Simulation summary

When Ca2MgBi2 (Cmc21) is calculated with r2SCAN+rVV10 and r2SCAN (remark: signs depend on the cell's orientation), the piezoelectric stress coefficient e15 is -0.02 C m⁻², the piezoelectric stress coefficient e24 is -0.15 C m⁻², the piezoelectric stress coefficient e31 is 0.18 C m⁻², the piezoelectric stress coefficient e32 is -0.61 C m⁻² and the piezoelectric stress coefficient e33 is 0.97 C m⁻². We ran r2SCAN on Mg2Al4Si5O18 (Cccm, No. 66) (at 600 K) and found that its lattice contribution to the thermal conductivity parallel to a is 3.1 W/m·K, its lattice thermal conductivity along the b axis is 3.6 W/m·K and its κ_L along c is 4.5 W/m·K.